Computed values

Crystal, Space group, Case, Functional, Remark, Result
beta-Ga2O3, #12, "complex formed by a Ca substitutional on Ga and a Hf substitutional on Ga, charge +1, spin 1/2, on the Ga site with 6 O at a mean 2.00 Å and the Ga site with 6 O at a mean 2.00 Å, about C1 symmetry, nucleus: Ca with 6 O at 2.15 to 2.31 Å, part of the defect, 2.29 Å from the atom with the most spin", HSE06, the isotropic part lacks core polarization, isotropic ⁴³Ca hyperfine coupling a 2.31 MHz; axial ⁴³Ca hyperfine coupling b (A∥ = a + 2b) -0.43 MHz
a free-standing (111) film of 6 cation layers cut from polar orthorhombic (Pca21) Hf0.5Zr0.5O2, -, "polar axis c, Hf and Zr in alternate planes, with 1 × (OH⁻ added on the positive face and H⁺ added on the negative face), doped with 2 Y for Hf and 1 O vacancy per 45 Å² cell, dopants in the middle layers", r2SCAN+rVV10, not checked against measurements; the doped film is only metastable; sensitive to the arrangement of H; the k-mesh can miss a band edge, ionisation energy (polarization's positive face) 6.58 eV; ionisation energy (polarization's negative face) 5.86 eV; electron affinity (polarization's positive face) 2.89 eV; electron affinity (polarization's negative face) 2.17 eV; theoretical band gap (counting any surface states) 3.70 eV
ordered AlSb0.75As0.25, #215, "Ti in an interstitial position, alloy with ordered site occupancies", DD-RSH-CAM, -, "distance from the Ti atom to its nearest neighbour, Al (charge +2) 2.83 Å"
germanium-doped R3m InGaZnO4 with a dopant concentration of 1.4×10²¹ cm⁻³ (11.1% of the zinc sites), -, "Ga/Zn layer-ordered crystal, periodic neutral dopants on Cs sites, pristine r2SCAN cell, no SOC", LAK on r2SCAN geometries, the same calculation in HSE06 missed its lab check, rise of the absorption edge (undoped host with as many electrons in rigid bands) 1.854 eV; optical effective mass (undoped host with as many electrons in rigid bands) 0.627 m_e; unscreened plasma energy (undoped host with as many electrons in rigid bands) 2.45 eV
Rh(110) with Cl at the transition state for inward diffusion, -, "1.6 Cl nm⁻², linking the most stable surface site with the most stable site at a depth of 2.15–4.3 Å", rev-vdW-DF2, -, vibrational frequency of Cl in the fixed host (lower of two modes across the path) 372 cm⁻¹; vibrational frequency of Cl in the fixed host (higher of two modes across the path) 388 cm⁻¹
a-In–Ga–Zn–O with cation ratio In:Ga:Zn = 5:1:6, -, "O atom (bonded to 2 In and 2 Zn; 3.41 Å from the defect) at an O vacancy (charge 0; the missing O was bonded to 2 In and 2 Zn; nearest metals In at 1.6 Å, In at 1.9 Å, Zn at 2.3 Å, Zn at 2.7 Å and Zn at 2.9 Å)", LAK on r2SCAN geometries, such values missed their lab check; a learned potential made the glass, quadrupole coupling C_Q of ¹⁷O 1.96 MHz
ZrSi2, #63, "C in an interstitial position, C at the most stable site, with 3 Si and 2 Zr neighbors, relative to diamond", r2SCAN, not checked against measurements, solution energy (without zero-point energy) 2.67 eV
single Sn atom adsorbed on Pd(111), -, -, r2SCAN+rVV10, this method missed its lab check on metal adatoms; the slab's magnetism may be an artefact, adsorption energy from the free atom (negative if bound) -5.130 eV
"Ga dangling bond with N_3 back-bonding and an added O, near the Al2O3-on-Al0.25Ga0.75N(0001) interface", -, "0.8 Å deep in Al0.25Ga0.75N, interface 1, Ga-face (0001) Al0.25Ga0.75N/Al2O3", HISS, one site in one model; a lower structure may be missing; the passivant also bonds to other atoms; the same calculation in HSE06 missed its lab check, transition level above valence band of Al0.25Ga0.75N (+1/0) 1.33 eV; transition level above valence band of Al0.25Ga0.75N (0/-1) 1.43 eV
a shorted capacitor of polar (Pca21) Hf0.5Zr0.5O2 (001) between Mo(110) electrodes, -, "8 cation planes thick, ordered alloy, bcc Mo strained to fit the film, abrupt single-domain model, polarization counted from cubic fluorite, with Zn in place of all the outermost cations and 1 O removed for each outermost cation at its top interface, polarized toward the top interface, planes counted from the interface that the polarization points away from", r2SCAN+rVV10, not checked against measurements; the film became distorted at an interface, mean cation Bader charge in cation plane 1 2.45 e; mean cation Bader charge in cation plane 2 2.67 e; mean cation Bader charge in cation plane 3 2.68 e; mean cation Bader charge in cation plane 4 2.68 e; mean cation Bader charge in cation plane 5 2.68 e; mean cation Bader charge in cation plane 6 2.67 e
unsupported 8-cation-layer (011) slab cleaved from ferroelectric o-ZrO2 (Pca21), -, "polar axis along c, 3 O replaced by NH on each surface per 38 Å² cell", HSE06 on r2SCAN+rVV10 geometries, not checked against measurements; the bare film is only metastable; sensitive to the arrangement of H, "change in ionisation energy from the bare film (from the bulk band edge, mean of both faces) -0.95 eV"
theta-Al2O3, -, "complex formed by a Hf substitutional on Al and a Mg substitutional on Al, charge -1, spin 1/2, on the Al site with 6 O at a mean 1.93 Å and the Al site with 6 O at a mean 1.93 Å, about C1 symmetry, nucleus: Al with 6 O at 1.82 to 1.94 Å, 3.04 Å from the atom with the most spin", HSE06, "the sign means little, as η is near 1", quadrupole coupling eQVzz/h of ²⁷Al -3.09 MHz; field-gradient asymmetry η 0.94
reaction HfCp2N* → HfCpN* + (Cp)* on Hf/N-terminated HfN(100), -, -, rev-vdW-DF2, "this method missed its lab check; an adsorbate's ring lies on the surface, and has nearly left its metal", activation barrier from the adsorbed reactant 0.37 eV
pristine RuAl(110), -, "ordered monolayer of the alkyne C6H10 (R-C≡CH → RCC* + ½ H2, R = butyl), 5.32 molecules per square nanometre, with 2 in the computational cell", rev-vdW-DF2, this kind of calculation missed its lab check; r2SCAN+rVV10's magnetism here may be an artefact; such tilts were far too large, mean tilt of the tails from the surface normal 12 degrees
amorphous Ga-Zn oxide (Ga:Zn = 5:1), -, "Ga atom (bonded to 4 O; 3.61 Å from the defect) at an O vacancy (charge +2; the missing O was bonded to 2 Ga and 1 Zn; nearest metals Ga at 1.6 Å, Ga at 2.4 Å, Zn at 2.8 Å, Ga at 3.4 Å and Ga at 3.6 Å)", HSE06 on r2SCAN geometries, such values missed their lab check; a learned potential made the glass, quadrupole coupling C_Q of ⁷¹Ga -11.6 MHz
amorphous Ga-Zn oxide (Ga:Zn = 1:1), -, "O atom (bonded to 3 Ga at 1.83 to 1.93 Å), defect-free, quenched sample 7", r2SCAN, such values missed their lab check; a learned potential made the glass, quadrupole coupling C_Q of ¹⁷O 5.74 MHz; field-gradient asymmetry η 0.30
Si3H8 adsorbate on CoSi2(111) (Si termination) precovered with diisopropylacetamidinate at 1.3 nm⁻², -, "1.49 nm² cell, iPr-amd: N,N'-diisopropylacetamidinate", r2SCAN+rVV10//rev-vdW-DF2, the same calculation in rev-vdW-DF2 missed its lab check on clean surfaces; the clean surface's cell may differ in width, change in adsorption energy from the clean surface (positive if weaker) 0.11 eV
amorphous In-Zn-O with In:Zn = 1:1, -, "O atom (neighbours Zn at 1.93 Å (which has 4 O), Zn at 2.05 Å (5 O), Zn at 2.05 Å (6 O), In at 2.12 Å (6 O)), defect-free, melt-quenched sample 6, broadened by 1 eV, energy scale aligned to the experimental peak of ZnO", r2SCAN with half a core hole, such values missed their lab check; a learned potential made the glass, onset of the O K-edge absorption (where the cross-section reaches 0.25 Mb) 531.76 eV; centroid of the O K-edge absorption (over 528 to 548 eV) 538.87 eV; peak energy of the O K-edge absorption (1st of 2 peaks) 535.1 eV; peak energy of the O K-edge absorption (2nd of 2 peaks) 538.3 eV
stibnite (Sb2S3), -, "As in an interstitial position, chemical potentials referenced to the elemental phases", HSE06, a lower state may be missing; not checked against measurements, formation energy with Fermi level in mid gap 1.44 eV; most stable charge with Fermi level in mid gap 1 e; formation energy with Fermi level at valence band top (charge +3) -1.22 eV; formation energy with Fermi level at valence band top (charge +1) 0.52 eV; formation energy with Fermi level at valence band top (charge -1) 2.91 eV; formation energy with Fermi level at valence band top (charge -3) 5.75 eV
an O vacancy with added NH near the interface of Al2O3 on cation-terminated In0.5Ga0.5As(001), -, "0.1 Å into the In0.5Ga0.5As from interface 1, the upper cation-terminated (001) face of In0.5Ga0.5As against Al2O3", HSE06, one site in one model; includes a wider rearrangement of the stack; not checked against measurements, "passivation reaction energy (negative if exothermic) exchanging atoms with N2 molecules and H2 molecules (Fermi level at mid-gap of In0.5Ga0.5As) -0.67 eV; passivation reaction energy (negative if exothermic) from NH3, releasing H2 (Fermi level at mid-gap of In0.5Ga0.5As) 0.44 eV"
zircon-type HfSiO4, -, "complex formed by a F substitutional on O and a Ti substitutional on Hf, -1 charge state, spin-1, near-Cs symmetry", r2SCAN on HSE06 geometries, -, net spin on all the F atoms 0.04 electrons; net spin on all the Hf atoms 0.06 electrons; net spin on all the O atoms 0.20 electrons; net spin on all the Si atoms 0.02 electrons; net spin on all the Ti atoms 1.69 electrons
ScF3(100) at its fivefold site, -, "ligand transfer F* + HCOOH → HCOO* + HF, which hands HCOO to a top Sc atom (originally bonded to 5 F), 1.62 nm² cell", rev-vdW-DF2//r2SCAN+rVV10, not checked against measurements, "adsorption energy before reaction (negative if bound) -1.59 eV; reaction energy (from the separated reactants to the adsorbed products, before desorption) -1.24 eV; reaction energy (from the separated reactants to the separated products, in the surface's lowest form found) -0.62 eV"
BiSbTe3, #10, "Pd substitutional on Bi, alloy with ordered site occupancies", r2SCAN+rVV10 with HSE06 band edges, "an unsure finite-size correction; spin-orbit coupling matters here, and is left out; less sure for a partly filled d or f shell; a charge may not be stable; this method missed its lab check", transition level above valence band (-1/-3) 0.41 eV; transition level below conduction band (-1/-3) 0.20 eV
bare Au(111), -, "ordered monolayer of the phosphonic acid C6H2F5O3P (R-PO(OH)2 → RPO3H* + ½ H2, R = pentafluorophenyl), 2.75 molecules per nm², 1 per cell", BEEF-vdW on rev-vdW-DF2 geometries, this kind of calculation missed its lab check; such changes were mostly too negative; without the herringbone reconstruction, change in work function on coating 0.80 eV